{"formula": "Si: the Si(001) surface with 1 Cl and 2 H added, structure 63156a", "xc": "PBEsol", "energy relative to the starting structure [eV]": -1.08}